Within RPBE, SiC (P63mc) (4H polytype, in biaxial tension in (10-10), equal strains in the plane, free along its normal) is found to have an in-plane Cauchy stress (σ1 + σ2)/2 under 12% biaxial strain of 38.0 GPa and an in-plane Cauchy stress (σ1 + σ2)/2 under 14% biaxial strain of 40.1 GPa.